Calculated properties

MgPt3N3F3 (Pm) by LDA -> atomic volume 12.8 Å³ per atom
trigonal MoTe₄W (#164), -0.8% (0001) biaxial strain by rev-vdW-DF2 -> (0001) out-of-plane strain 0.394 %